DFT results

bare W(110) slab, surface W atom (bonded to 10 W, and to N of the adsorbate; level with the adsorbate-free surface's top heavy atom; one of 2 alike) beside the adsorbed product of the step N2H4 → NHNH2* + H* (N2H4 dissociates at a bond to H), areal coverage of 0.88 per square nanometer
functional: RPBE ΔSCF on r²SCAN+rVV10 geometries
remark: its lab check passed, but had no case like this; the product may have lower forms
W 4f7/2 core-level binding energy relative to E_F (calibrated against one experimental peak): 31.22 eV
W 4f7/2 binding energy shift relative to the substrate peak: -0.17 eV

product complex of the gas-phase ligand exchange SiH2I2 + Al(N(CH3)2)3 → SiHI2N(CH3)2 + AlH(N(CH3)2)2, spin multiplicity 1
functional: ωB97X-D3(BJ)
r(Al–H) for the bond made in the reaction: 1.58 angstrom
Mayer bond order of the Al–H bond formed in the reaction: 1.01

hydroxylated α-Al2O3(1-102) surface with 4.1 terminal and 4.1 bridging OH groups per nm², band of the O-H stretch of OH bonded to Al (one mode per cell) at the reacting site before the step O-H* + SiMe3(NMe2) → O-SiMe3* + HNMe2, 1.2 nm² per periodic cell
functional: r²SCAN+rVV10
remark: such values missed their lab check in r2SCAN+rVV10
ω_harm: 3855 cm-1
fundamental frequency in the Morse oscillator model: 3669 cm-1
ω_harm (D in place of H): 2807 cm-1

InGaZnO4 [P2/m], W on In's site next to a vacancy of In, Ga and Zn ordered in rows, charge -1, spin 1/2, on the In site with 6 O at a mean 2.19 Å and the In site with 6 O at a mean 2.19 Å, about C1 symmetry, nucleus: O with 1 W at 2.03 Å, 1 Zn at 2.03 Å and 2 In at 2.21 to 2.27 Å, 2.03 Å from the atom with the most spin
functional: DD-PBE0 on HSE06 geometries
remark: sensitive to the k-mesh
¹⁷O isotropic hyperfine coupling constant: -1.28 MHz
A_dip(¹⁷O) (A∥ = A_iso + 2A_dip): -5.96 MHz
eQV_zz/h at the ¹⁷O nucleus: -1.05 MHz
site spin magnetisation (Voronoi-cell integration): 0.049 electrons

Ir Σ5 (001) twist GB (fcc) with Zn, area per solute atom of 0.74 nm²
functional: DFT (r2SCAN)
remark: this method missed its lab check
solute segregation energy to the lowest-energy site from a substitutional site in bulk Ir (negative if bound): -0.33 eV

vacuum-separated ZrO2 (011) slab containing 4 cation planes and constructed from the non-centrosymmetric orthorhombic structure (space group Pca2_1), polar axis ∥ c, H2O adsorbed on both sides (3 per side per 38 Å² cell), the positive side losing 1 H⁺ per cell to the negative side
functional: one-shot HSE06 on r²SCAN+rVV10 orbitals and geometries
remark: not checked against measurements; some molecules are loosely bound and turn easily; sensitive to the arrangement of H; the k-mesh can miss a band edge
electron affinity (positive polarization face): 1.05 eV

transition state of the gas-phase oxidative addition CuCp + HCl → CuHCpCl, triplet PES
functional: ωB97X-D3(BJ)
magnitude of ν_imag: 162 cm-1
Hirshfeld partial charge summed over the first reactant's atoms: 0.29 e
sum of atomic spin populations over the first reactant: 1.51

a-GaZnO (Ga:Zn = 5:1), O atom (bonded to 2 Ga and 1 Zn; 3.67 Å from the defect) at an O vacancy (charge +2; the missing O was bonded to 4 Ga; nearest metals Ga at 2.0 Å, Ga at 2.1 Å, Ga at 2.3 Å, Ga at 2.4 Å and Ga at 3.6 Å)
functional: DFT (r2SCAN)
remark: not checked against measurements; a learned potential made the glass; without the cell's charged background, about 0.2 eV higher per unit of positive charge; with the core hole its sign may differ
initial-state O 1s core-level shift (CLS) from the mean O binding energy in the defect-free film: 0.39 eV
ΔE_B(O 1s, initial state) with respect to the same site in the defect-free cell: -0.01 eV

palladium adatom on rhodium (110)
functional: transition-state theory on r²SCAN+rVV10 with PBEsol's prefactor
remark: this method missed its lab check on barriers; the slab's magnetism may be an artefact; the prefactor is assumed, and may be tenfold off
atomic exchange rate per path, adatom with surface atom, at 25 °C: 1.1e-05 s⁻¹
atomic exchange rate per path, adatom with surface atom, at 100 °C: 0.033 s⁻¹
atomic exchange rate per path, adatom with surface atom, at 250 °C: 290 s⁻¹
atomic exchange rate per path, adatom with surface atom, at 400 °C: 44000 s⁻¹

α-quartz germania, N–H defect pair (N_O–H_i), charge +1, C1 symmetry, local vibrational mode: the 3rd highest of 3, an asymmetric Ge-N-Ge stretch, in a phonon gap
functional: DFT (r2SCAN)
remark: its lab check passed, but had no case like this
harmonic wavenumber shift Δν for ¹⁵N-for-¹⁴N substitution at the defect's nitrogen atom: -16.8 cm-1

SiH3Cl at Si-terminated MoSi2(112) (tetragonal polymorph) precovered by 4.0 PF3 per nm², slab cell with a surface area of 1.24 nm²
functional: rev-vdW-DF2
remark: this method missed its lab check on clean surfaces; an adsorbed state may be short-lived; the layer has a lower arrangement that the search missed; the search may have missed a lower arrangement of the layer
energy of adsorption (negative = exothermic): -0.42 eV
change in adsorption energy relative to the clean surface (positive = weaker binding): -0.08 eV

α-phase Ga2O3 (space group R-3c) with 3.12% of the Ga atoms replaced by Hf (1.3×10²¹ cm⁻³), periodic neutral impurities, r2SCAN lattice of the undoped host, spin-orbit coupling neglected
functional: DFT (r2SCAN)
remark: not checked against measurements
calculated band gap of the pristine host: 3.513 eV